Computed values

RhIrIn4 [P4/mmm] | r2SCAN meta-GGA | Re(ε) at 633 nm: -1.0 | optical dielectric constant (imaginary part, 633 nm): 6.1
MgHfIrGa [F-43m] | r2SCAN meta-GGA | Re(ε) at 633 nm: 3.7 | optical dielectric constant (imaginary part, 633 nm): 15
LaMg8Sb6 [R-3] | r²SCAN+rVV10 | Re(ε) at 633 nm: 15 | optical dielectric constant (imaginary part, 633 nm): 2.7
Ca4PtAu [P4/mmm] | r2SCAN meta-GGA | Re(ε) at 633 nm: -12 | optical dielectric constant (imaginary part, 633 nm): 17
Ca3PdPt8 [R3m] | r2SCAN meta-GGA | Re(ε) at 633 nm: -9.0 | optical dielectric constant (imaginary part, 633 nm): 22
Ti2Ni2Ir2ZnAl [P-4m2] | r2SCAN meta-GGA | Re(ε) at 633 nm: 6.3 | optical dielectric constant (imaginary part, 633 nm): 25
HfZn2Sn [P4/mmm] | r2SCAN meta-GGA | Re(ε) at 633 nm: 9.1 | optical dielectric constant (imaginary part, 633 nm): 23
Zr4ON [C2/c] | r2SCAN meta-GGA | Re(ε) at 633 nm: -0.44 | optical dielectric constant (imaginary part, 633 nm): 18
Ni3Co3S8 [R-3m] | r2SCAN meta-GGA | Re(ε) at 633 nm: 4.4 | optical dielectric constant (imaginary part, 633 nm): 20
ScSi [Cmcm] | r2SCAN meta-GGA | Re(ε) at 633 nm: 6.0 | optical dielectric constant (imaginary part, 633 nm): 13
CaNi2Al2 [P4/nmm] | r2SCAN meta-GGA | Re(ε) at 633 nm: -9.6 | optical dielectric constant (imaginary part, 633 nm): 16
Sc3Cu2Au [P-3m1] | r2SCAN meta-GGA | Re(ε) at 633 nm: -3.2 | optical dielectric constant (imaginary part, 633 nm): 6.2